We ran r²SCAN on TaMoCo2 [Cmmm] and found that its volume per atom is 13.2 Å^3/atom.
When tetragonal intermetallic Pt8Ag [I4/mmm] is calculated with HSE12s, the volume per atom is 15.2 Å^3/atom.
We ran PBEsol on tetragonal intermetallic TaCu6Al [P4/mmm] and found that its volume per atom is 12.6 Å^3/atom.
When tetragonal K2Na2SSe [P4mm] is calculated with AM05, the volume per atom is 27.7 Å^3/atom.